Calculated properties

- elementary step Al(C₂H₅)F* → Al(C₂H₅)* + F* at the Al/Rh-terminated (110) surface of RhAl: rev-vdW-DF2 transition-state Al–F bond length for the bond being broken 2.62 angstrom, magnitude of the imaginary frequency at the transition state in the rigid-slab approximation 120 cm-1, net Bader charge on the adsorbate in the activated complex 0.18 e, zero-point energy correction to the forward activation energy -0.02 eV
- the reaction AlHF2* → AlHF* + F* on Mo(110): rev-vdW-DF2 transition-state Al–F bond length for the bond being broken 2.57 angstrom, magnitude of the imaginary frequency at the transition state in the rigid-slab approximation 140 cm-1, net Bader charge on the adsorbate in the activated complex -0.76 e, zero-point energy correction to the forward activation energy -0.04 eV
- scission of Al(C₂H₅)F₂* into Al(C₂H₅)F* and F* on γ-TiAl(110) terminated by Al: rev-vdW-DF2 transition-state Al–F bond length for the bond being broken 3.15 angstrom, magnitude of the imaginary frequency at the transition state in the rigid-slab approximation 115 cm-1, net Bader charge on the adsorbate in the activated complex -1.49 e, zero-point energy correction to the forward activation energy -0.02 eV
- *Al(CH₃)₂F → *Al(CH₃)₂ + *F on Al₃Ti(110) (Al-terminated): rev-vdW-DF2 (remark: further bonds break past the saddle) transition-state Al–F bond length for the bond being broken 2.95 angstrom, magnitude of the imaginary frequency at the transition state in the rigid-slab approximation 67 cm-1, net Bader charge on the adsorbate in the activated complex -1.19 e, zero-point energy correction to the forward activation energy -0.03 eV
- splitting of adsorbed Al(N(CH₃)₂)3F into surface-bound Al(N(CH₃)₂)3 and one fluorine adatom on the aluminum-terminated (110) face of Al₃Ta: rev-vdW-DF2 transition-state Al–F bond length for the bond being broken 2.27 angstrom, magnitude of the imaginary frequency at the transition state in the rigid-slab approximation 79 cm-1, net Bader charge on the adsorbate in the activated complex -1.50 e, zero-point energy correction to the forward activation energy -0.08 eV
- the reaction Al(N(CH3)2)F* → Al(N(CH3)2)* + F* on Al/Ir-terminated IrAl(110): rev-vdW-DF2 transition-state Al–F bond length for the bond being broken 2.47 angstrom, magnitude of the imaginary frequency at the transition state in the rigid-slab approximation 144 cm-1, net Bader charge on the adsorbate in the activated complex 0.34 e, zero-point energy correction to the forward activation energy -0.04 eV
- splitting of surface-bound Al(N(CH₃)₂)F into adsorbed Al(N(CH₃)₂) and one fluorine adatom on a RuAl(100) slab terminated by aluminum: rev-vdW-DF2 transition-state Al–F bond length for the bond being broken 3.48 angstrom, magnitude of the imaginary frequency at the transition state in the rigid-slab approximation 103 cm-1, net Bader charge on the adsorbate in the activated complex -1.43 e, zero-point energy correction to the forward activation energy -0.03 eV
- elementary step AlH₂F* → AlH₂* + F* at the Al/Ni-terminated (110) surface of NiAl: rev-vdW-DF2 transition-state Al–F bond length for the bond being broken 2.58 angstrom, magnitude of the imaginary frequency at the transition state in the rigid-slab approximation 76 cm-1, net Bader charge on the adsorbate in the activated complex -0.18 e, zero-point energy correction to the forward activation energy -0.04 eV